1. an O vacancy near the interface of amorphous Al2O3 on amorphous SiO2, 4.4 Å into the amorphous Al2O3 from interface 1, at a site bonded to 3 Al: HSE06 hybrid DFT (remark: one site in one model; a metastable level; includes a wider rearrangement of the stack; this method missed its lab check) +1/0 CTL referenced to the VBM of amorphous Al2O3 3.43 eV, conduction band minimum of amorphous Al2O3 minus the (+1/0) charge transition level 2.00 eV, +1/0 CTL referenced to the VBM of amorphous SiO2 3.95 eV, conduction band minimum of amorphous SiO2 minus the (+1/0) charge transition level 3.52 eV